r²SCAN predicts that Th3Y [R-3m] has a formation energy per atom of 0.03 eV atom⁻¹.
r²SCAN+rVV10 gives FeBa3N3 [P63/m] a formation energy per atom of -0.80 eV atom⁻¹.